Calculated properties

K3Ti2Cl9 (Cmc21) was studied in r²SCAN+U+rVV10 shifted to the HSE06 gap, where its long-wavelength limit of the optical refractive index n∞ equals 1.77, its optical dielectric constant equals 3.14, its refractive index n (λ = 589 nm) equals 1.82, its birefringence Δn at long wavelengths equals 0.028, its optical birefringence at 589 nm equals 0.046 and its direct absorption onset at α = 1 μm⁻¹ equals 2.70 eV.

Within DFT-r2SCAN, the Pd-Cu-Au compound Pd3Cu2Au2 (C2/m) is found to have a Cu–Cu nearest-neighbor distance of 2.65 Å, a closest Cu–Au contact distance of 2.66 Å and a closest Pd–Cu contact distance of 2.66 Å.